Calculated properties

Calculations on copper incorporated on the yttrium sublattice in cubic Y2O3 (Ia-3) (charge -1, spin 1/2, on the Y site with 6 O at a mean 2.28 Å, about C1 symmetry, nucleus: Cu with 4 O at 1.96 to 2.13 Å, part of the defect and with the most spin) with HSE06 (remark: not checked against measurements) yield a nuclear quadrupole coupling constant e²qQ/h of ⁶³Cu of 88.3 MHz and a η_EFG of 0.63.